* HF/hydroxylated m-HfO2(001), θ(HF) = 3.8 nm⁻², bridging OH before adsorption 7.6 nm⁻², surface area of 1.05 nm² per cell: r2SCAN+rVV10 shift of the vacuum level from the unmodified surface (against the potential deep in the slab) 0.19 eV
* a rearranged form of amorphous SiO2 with OH, after replacing 2.8 OH per nm² by Cl, 1.45 nm² cell: r2SCAN+rVV10 (remark: a rebuilt layer, which a real surface needn't reach; one patch of a glass that a learned potential made) shift of the vacuum level from the unmodified surface (against the potential deep in the slab) 0.77 eV
* silicon (100) surface, initially bare with p(2×2) buckled dimers, after adsorption of 5.1 × 10¹⁴ HCl molecules/cm², surface area of 1.18 nm² per cell: rev-vdW-DF2//r2SCAN+rVV10 (remark: a rebuilt layer, which a real surface needn't reach; r2SCAN+rVV10 missed its lab check on level shifts) shift of the vacuum level from the unmodified surface (against the potential deep in the slab) 0.50 eV
* initially clean α-Al2O3(0001) surface with 0.7 O atoms per nm² each replaced by 2 Cl, surface area of 1.37 nm² per cell: r2SCAN+rVV10 shift of the vacuum level from the unmodified surface (against the potential deep in the slab) 1.26 eV